Calculated properties

Within r2SCAN, As1 Au3 S3 (space group R3c) is found to have a calculated spin-orbit-corrected direct band-gap energy of 1.97 eV.
Cl4 H2 Ra1 (space group Fddd) was studied in r2SCAN+rVV10, where its calculated spin-orbit-corrected direct band-gap energy equals 6.07 eV.
Ac2 La1 Na3 S6 (space group C2/m) was studied in r2SCAN+rVV10, where its calculated spin-orbit-corrected direct band-gap energy equals 3.10 eV.
Bi1 Ge1 K1 S4 (space group P2<sub>1</sub>/c) was studied in r2SCAN+rVV10, where its calculated spin-orbit-corrected direct band-gap energy equals 1.83 eV.
Bi6CdO4(PO4)4 (space group P-1) was studied in r2SCAN, where its calculated spin-orbit-corrected direct band-gap energy equals 3.66 eV.
Within r2SCAN+rVV10, Ce1 K2 Mg1 Te4 (space group P2/m) is found to have a calculated spin-orbit-corrected direct band-gap energy of 0.55 eV.
When CsCdInTe3 (C2/c) is measured, the band gap is 1.78 eV (monoclinic). CsCdInTe3 (space group C2/c) was studied in r2SCAN+rVV10, where its calculated spin-orbit-corrected direct band-gap energy equals 1.48 eV.
Within r2SCAN+rVV10, Ag2 Br6 Pb1 Sr1 (space group R-3) is found to have a calculated spin-orbit-corrected direct band-gap energy of 2.83 eV.
Cl8 Na1 Sb1 Sn2 (space group P2/m) was studied in r2SCAN+rVV10, where its calculated spin-orbit-corrected direct band-gap energy equals 2.48 eV.
I1 O8 P2 Rb1 (space group C2/m) was studied in r2SCAN, where its calculated spin-orbit-corrected direct band-gap energy equals 2.87 eV.
Cs1 Li1 Po2 Zn1 (space group I-4m2) was studied in r2SCAN+rVV10, where its calculated spin-orbit-corrected direct band-gap energy equals 0.53 eV.
Within r2SCAN, Ac2 Bi1 Li1 O6 (space group P2<sub>1</sub>/c) is found to have a calculated spin-orbit-corrected direct band-gap energy of 2.98 eV.
H2 I1 La2 P1 (space group P-3m1) was studied in r2SCAN, where its calculated spin-orbit-corrected direct band-gap energy equals 1.82 eV.
Within r2SCAN+rVV10, Br2 Cs1 Hg1 I1 (space group P2<sub>1</sub>/m) is found to have a calculated spin-orbit-corrected direct band-gap energy of 2.35 eV.
Within r2SCAN+rVV10, Rb2 Se1 Si1 Te2 (space group C2/m) is found to have a calculated spin-orbit-corrected direct band-gap energy of 1.69 eV.
Cs3 I8 K3 Pb1 (space group R-3m) was studied in r2SCAN+rVV10, where its calculated spin-orbit-corrected direct band-gap energy equals 3.20 eV.
ordered RhTeI<sub>0.5</sub>Br<sub>0.5</sub> (space group Cm) was studied in r2SCAN+rVV10, where its calculated spin-orbit-corrected direct band-gap energy equals 0.57 eV.
Ag1 Cu1 Si1 Te4 Zn1 (space group I-4) was studied in r2SCAN+rVV10, where its calculated spin-orbit-corrected direct band-gap energy equals 0.29 eV.
Within r2SCAN+rVV10, C<sub>18</sub>H<sub>48</sub>Si<sub>4</sub>Sn (space group R3) is found to have a calculated spin-orbit-corrected direct band-gap energy of 4.62 eV.
Br6 In2 Pb1 (space group R3) was studied in r2SCAN+rVV10, where its calculated spin-orbit-corrected direct band-gap energy equals 2.30 eV.
ordered Sn<sub>0.25</sub>Ge<sub>0.75</sub>I<sub>2</sub> (space group R-3m) was studied in r2SCAN+rVV10, where its calculated spin-orbit-corrected direct band-gap energy equals 1.89 eV.
I8 Pb3 Rb2 (space group C2/m) was studied in r2SCAN+rVV10, where its calculated spin-orbit-corrected direct band-gap energy equals 2.44 eV.
Within r2SCAN+rVV10, K3 La1 Sb2 Te6 (space group C2/m) is found to have a calculated spin-orbit-corrected direct band-gap energy of 1.80 eV.
Within r2SCAN, Cs1 Mo1 O6 Pa1 (space group Imma) is found to have a calculated spin-orbit-corrected direct band-gap energy of 1.59 eV.
KMg4Sb3 (space group P4/mmm) was studied in r2SCAN+rVV10, where its calculated spin-orbit-corrected direct band-gap energy equals 1.22 eV.
Within r2SCAN+rVV10, Ac1 K1 Po2 (space group R-3m) is found to have a calculated spin-orbit-corrected direct band-gap energy of 1.75 eV.
Ac2 Br3 N1 (space group Ibam) was studied in r2SCAN+rVV10, where its calculated spin-orbit-corrected direct band-gap energy equals 3.52 eV.
α-thallium(I) tellurite was studied in r2SCAN+rVV10, where its calculated spin-orbit-corrected direct band-gap energy equals 1.85 eV.
La1 Na2 S4 Sb1 (space group Imma) was studied in r2SCAN, where its calculated spin-orbit-corrected direct band-gap energy equals 2.23 eV.
As measured, Nb1 S4 Tl3 (I-43m) has a band gap of 2.58 eV. Within r2SCAN+rVV10, Nb1 S4 Tl3 (space group P-1) is found to have a calculated spin-orbit-corrected direct band-gap energy of 2.27 eV.
PtTe4Cl (space group C2/m) was studied in r2SCAN+rVV10, where its calculated spin-orbit-corrected direct band-gap energy equals 0.52 eV.
I6 K3 Y1 (space group R-3) was studied in r2SCAN+rVV10, where its calculated spin-orbit-corrected direct band-gap energy equals 3.59 eV.